{"compound": "Hg₁₁TcTe₄S₈", "space_group": "P1, No. 1", "method": "r2SCAN+rVV10", "shear modulus [GPa]": 12, "Young's modulus [GPa]": 34}
{"compound": "KNaP₂", "space_group": "P2₁2₁2₁, No. 19", "method": "r2SCAN", "shear modulus [GPa]": 12, "Young's modulus [GPa]": 31}
{"compound": "Mg₄Rh₄Pt₃Ge₆", "space_group": "Pm3̄n, No. 223", "method": "r2SCAN", "shear modulus [GPa]": 77, "Young's modulus [GPa]": 196}
{"compound": "NaHfTaV2Ge2O", "space_group": "P4/nmm", "method": "r2SCAN", "shear modulus [GPa]": 54, "Young's modulus [GPa]": 142}
{"compound": "Sr₂CaO₃", "space_group": "Fddd, No. 70", "method": "r2SCAN", "shear modulus [GPa]": 65, "Young's modulus [GPa]": 159}
{"compound": "Na₂Mg₃W₅N₁₀", "space_group": "R3m, No. 160", "method": "r2SCAN", "shear modulus [GPa]": 149, "Young's modulus [GPa]": 367}
{"compound": "MgV2O6", "space_group": "P-31m", "method": "r2SCAN", "shear modulus [GPa]": 80, "Young's modulus [GPa]": 203}
{"compound": "lithium tetrasilicate", "space_group": "C2/c, No. 15", "method": "r2SCAN", "shear modulus [GPa]": 47, "Young's modulus [GPa]": 113}
{"compound": "ZnV₂O₄(OH)₂", "space_group": "Pnma, No. 62", "method": "r2SCAN", "shear modulus [GPa]": 51, "Young's modulus [GPa]": 131}
{"compound": "delafossite copper indium oxide", "method": "r2SCAN+rVV10", "shear modulus [GPa]": 39, "Young's modulus [GPa]": 107}
{"compound": "LiMgAlP₂", "space_group": "Pna2₁, No. 33", "method": "r2SCAN", "shear modulus [GPa]": 34, "Young's modulus [GPa]": 85}
{"compound": "Ti2MoReRh2C3", "space_group": "P63mc", "method": "r2SCAN", "shear modulus [GPa]": 140, "Young's modulus [GPa]": 359}